Formula & Space group & Theory & Result \\
\hline
ZrMnO$_3$ & R3c & r2SCAN+U & Λ$_{50}$ (r2SCAN+U phonon BTE, 300 K) 47.8 nm; r2SCAN+U BTE 4ph share of heat-carrying phonon scattering at T = 300 K 7.0 % \\
Mg2Mn3O8 & P63mc & r2SCAN+U & Λ$_{50}$ (r2SCAN+U phonon BTE, 300 K) 73.6 nm; r2SCAN+U BTE 4ph share of heat-carrying phonon scattering at T = 300 K 2.0 % \\
V$_2$NiO$_6$ & P$\bar{1}$ & r2SCAN+U & Λ$_{50}$ (r2SCAN+U phonon BTE, 300 K) 31.6 nm; r2SCAN+U BTE 4ph share of heat-carrying phonon scattering at T = 300 K 6.0 %; ratio of polycrystalline (50 nm grains) to single-crystal lattice thermal conductivity at 300 K in r2SCAN+U 62.2 % \\
Fe$_2$S$_3$O$_{12}$ & P2$_1$/c & r2SCAN+U & Λ$_{50}$ (r2SCAN+U phonon BTE, 300 K) 21.2 nm; r2SCAN+U BTE 4ph share of heat-carrying phonon scattering at T = 300 K 27.2 % \\
Cr5(PO4)4 & P-1 & r2SCAN+U & Λ$_{50}$ (r2SCAN+U phonon BTE, 300 K) 23.7 nm; r2SCAN+U BTE 4ph share of heat-carrying phonon scattering at T = 300 K 18.9 %; ratio of polycrystalline (50 nm grains) to single-crystal lattice thermal conductivity at 300 K in r2SCAN+U 68.3 % \\
V$_2$Si$_4$O$_{11}$ & P$\bar{1}$ & r2SCAN+U & Λ$_{50}$ (r2SCAN+U phonon BTE, 300 K) 30.3 nm; r2SCAN+U BTE 4ph share of heat-carrying phonon scattering at T = 300 K 14.0 % \\
MnNiLiO$_4$ & Imma & r2SCAN+U & Λ$_{50}$ (r2SCAN+U phonon BTE, 300 K) 61.9 nm; r2SCAN+U BTE 4ph share of heat-carrying phonon scattering at T = 300 K 2.6 % \\
Cu$_3$K$_2$Ge$_5$O$_{14}$ & P$\bar{1}$ & r2SCAN+U & Λ$_{50}$ (r2SCAN+U phonon BTE, 300 K) 18.7 nm; r2SCAN+U BTE 4ph share of heat-carrying phonon scattering at T = 300 K 18.5 % \\
Fe$_2$CdO$_4$ spinel ferrite & - & r2SCAN+U & Λ$_{50}$ (r2SCAN+U phonon BTE, 300 K) 79.0 nm; r2SCAN+U BTE 4ph share of heat-carrying phonon scattering at T = 300 K 4.8 %; r2SCAN+U isotope effect P = κ$_{pure}$/κ$_{nat}$ − 1 on the lattice thermal conductivity at 300 K 1.04 % \\
NiK$_2$O$_2$ & I4/mmm & r2SCAN+U & Λ$_{50}$ (r2SCAN+U phonon BTE, 300 K) 12.2 nm; r2SCAN+U BTE 4ph share of heat-carrying phonon scattering at T = 300 K 19.0 %; ratio of polycrystalline (50 nm grains) to single-crystal lattice thermal conductivity at 300 K in r2SCAN+U 70.3 % \\
Ni$_2$MgF$_6$ & P$\bar{3}$1m & r2SCAN+U & Λ$_{50}$ (r2SCAN+U phonon BTE, 300 K) 22.9 nm; r2SCAN+U BTE 4ph share of heat-carrying phonon scattering at T = 300 K 6.2 % \\
CrMn$_2$Pb$_2$O$_9$ & P$\bar{1}$ & r2SCAN+U & Λ$_{50}$ (r2SCAN+U phonon BTE, 300 K) 4.1 nm; r2SCAN+U BTE 4ph share of heat-carrying phonon scattering at T = 300 K 13.4 % \\
Mo$_2$O$_3$ & R$\bar{3}$c & r2SCAN+U & Λ$_{50}$ (r2SCAN+U phonon BTE, 300 K) 101.7 nm; r2SCAN+U BTE 4ph share of heat-carrying phonon scattering at T = 300 K 2.3 % \\
Na2CuFeO4 & P2/m & r2SCAN+U & Λ$_{50}$ (r2SCAN+U phonon BTE, 300 K) 23.2 nm; r2SCAN+U BTE 4ph share of heat-carrying phonon scattering at T = 300 K 6.0 % \\
CaCu3O4 & Pm-3n & r2SCAN+U & Λ$_{50}$ (r2SCAN+U phonon BTE, 300 K) 57.9 nm; r2SCAN+U BTE 4ph share of heat-carrying phonon scattering at T = 300 K 4.0 % \\
Mo$_2$La$_5$O$_{12}$ & C2 & r2SCAN+U & Λ$_{50}$ (r2SCAN+U phonon BTE, 300 K) 43.9 nm; r2SCAN+U BTE 4ph share of heat-carrying phonon scattering at T = 300 K 4.5 % \\
GaFeCuO$_4$ & Imma & r2SCAN+U & Λ$_{50}$ (r2SCAN+U phonon BTE, 300 K) 39.2 nm; r2SCAN+U BTE 4ph share of heat-carrying phonon scattering at T = 300 K 4.4 % \\
Nb$_2$CoMg$_2$O$_8$ & C2/c & r2SCAN+U & Λ$_{50}$ (r2SCAN+U phonon BTE, 300 K) 28.7 nm; r2SCAN+U BTE 4ph share of heat-carrying phonon scattering at T = 300 K 6.0 % \\
inverse spinel Ga$_2$NiO$_4$ & Imma & r2SCAN+U & Λ$_{50}$ (r2SCAN+U phonon BTE, 300 K) 247.0 nm; r2SCAN+U BTE 4ph share of heat-carrying phonon scattering at T = 300 K 3.2 % \\
spinel Cr$_2$CoO$_4$ & Fd$\bar{3}$m & r2SCAN+U & Λ$_{50}$ (r2SCAN+U phonon BTE, 300 K) 198.5 nm; r2SCAN+U BTE 4ph share of heat-carrying phonon scattering at T = 300 K 3.5 %; r2SCAN+U isotope effect P = κ$_{pure}$/κ$_{nat}$ − 1 on the lattice thermal conductivity at 300 K 0.8 % \\
TiCrPdO$_6$ & P4$_2$nm & r2SCAN+U & Λ$_{50}$ (r2SCAN+U phonon BTE, 300 K) 37.9 nm; r2SCAN+U BTE 4ph share of heat-carrying phonon scattering at T = 300 K 5.9 % \\
Ni$_{11}$Zn$_2$O$_{13}$ & Immm & r2SCAN+U & Λ$_{50}$ (r2SCAN+U phonon BTE, 300 K) 183.1 nm; r2SCAN+U BTE 4ph share of heat-carrying phonon scattering at T = 300 K 6.3 % \\
MgCoTiP$_3$O$_{12}$ & R3c & r2SCAN+U & Λ$_{50}$ (r2SCAN+U phonon BTE, 300 K) 32.2 nm; r2SCAN+U BTE 4ph share of heat-carrying phonon scattering at T = 300 K 16.1 % \\
pyrophanite (MnTiO3) & R-3 & r2SCAN+U & Λ$_{50}$ (r2SCAN+U phonon BTE, 300 K) 48.3 nm; r2SCAN+U BTE 4ph share of heat-carrying phonon scattering at T = 300 K 6.5 %; r2SCAN+U isotope effect P = κ$_{pure}$/κ$_{nat}$ − 1 on the lattice thermal conductivity at 300 K 0.17 % \\